With transition-state theory on ωB97M-V//r2SCAN+rVV10, we obtain for the reaction Ru(dmpd)* + H2 → RuH* + Hdmpd on amorphous SiO2 with 4.1 OH per nm², carrying the product of O-H* + Ru(dmpd)2 → O-Ru(dmpd)* + Hdmpd (1.45 nm² cell, gas at 10 Pa) (remark: not checked against measurements; a spin crossing wasn't calculated; one patch of a glass that a learned potential made; the precursor's own reaction is doubtful; the slab has a lower form) an Arrhenius activation energy referenced to the adsorbed state at 250 °C of 0.39 eV, a log10 of the rate constant from the adsorbed state in s⁻¹ at 250 °C of 9.4, a decadic logarithm of the reverse reaction rate constant, k in s⁻¹, at 250 °C of 11.9 and a log10 of the forward turnover frequency in s⁻¹ at 250 °C, neglecting the reverse reaction of 4.0.
With transition-state theory on r2SCAN+rVV10, we obtain for the reaction RuCpEt(CO)2 → RuC9H10O2* (in which the surface's Si-N bond parts; RuCpEt(CO)2 = dicarbonyl(cyclopentadienyl)(ethyl)ruthenium) on amorphous Si3N4 with 4.3 NH2 and 4.3 NH per nm² (1.16 nm² cell, gas at 10 Pa) (remark: this method missed its lab check on sticking probabilities; its edge-sharing tetrahedra may be unusually reactive; one patch of a glass that a learned potential made; the slab has a lower form) an Arrhenius activation energy referenced to the adsorbed state at 250 °C of 1.15 eV, a log₁₀ of the Arrhenius prefactor for the surface reaction starting from the adsorbed state, in s⁻¹, at 250 °C of 11.1, a log10 of the rate constant from the adsorbed state in s⁻¹ at 250 °C of 0.0, a decadic logarithm of the reverse reaction rate constant, k in s⁻¹, at 250 °C of 0.9 and a log10 of the forward turnover frequency in s⁻¹ at 250 °C, neglecting the reverse reaction of -6.7.
Calculations on the reaction Mo(CO)6 → Mo(CO)5* + CO* at a full inhibitor layer of hexafluoroacetylacetone (enol) (bound by Hhfac → C5HO2F6* + ½ H2; 2.0 per nm²) on clean W(110) (1.48 nm² cell, gas at 10 Pa) with transition-state theory on rev-vdW-DF2//r2SCAN+rVV10 (remark: not checked against measurements; from a constrained structure, not a true saddle; the inhibitors move aside, over an unknown barrier; the top may be a constrained point on the way into the layer; with estimated vibrations) yield an Arrhenius activation energy referenced to the adsorbed state at 250 °C of 0.91 eV, a log10 of the rate constant from the adsorbed state in s⁻¹ at 250 °C of 4.7, a decadic logarithm of the reverse reaction rate constant, k in s⁻¹, at 250 °C of 3.1 and a log10 of the forward turnover frequency in s⁻¹ at 250 °C, neglecting the reverse reaction of -5.6.
Calculations on the reaction F* + aniline → NHPh* + HF on fluorine-functionalized amorphous HfO₂ at a coverage of 6.7 F/nm² (1.19 nm² cell, gas at 10 Pa) with transition-state theory on r2SCAN+rVV10 (remark: this method missed its lab check on sticking probabilities; includes a rearrangement of the surface; one patch of a glass that a learned potential made; the slab has a lower form) yield an Arrhenius activation energy referenced to the adsorbed state at 250 °C of 1.99 eV, a log₁₀ of the Arrhenius prefactor for the surface reaction starting from the adsorbed state, in s⁻¹, at 250 °C of 12.5 and a log10 of the rate constant from the adsorbed state in s⁻¹ at 250 °C of -6.7.
Calculations on the reaction HfCl4 → HfCl3* + Cl* at a full inhibitor layer of (dimethylamino)trimethylsilane (bound by SiMe3(NMe2) → SiC5H14N* + ½ H2; 1.9 per nm²), less one molecule per cell, on bare Ru(0001) (1.57 nm² cell, gas at 10 Pa) with transition-state theory on r2SCAN+rVV10 (remark: not checked against measurements; with estimated vibrations) yield an Arrhenius activation energy referenced to the adsorbed state at 250 °C of 0.71 eV, a log₁₀ of the Arrhenius prefactor for the surface reaction starting from the adsorbed state, in s⁻¹, at 250 °C of 13.1, a log10 of the rate constant from the adsorbed state in s⁻¹ at 250 °C of 6.3, a decadic logarithm of the reverse reaction rate constant, k in s⁻¹, at 250 °C of 8.4 and a log10 of the forward turnover frequency in s⁻¹ at 250 °C, neglecting the reverse reaction of 4.1.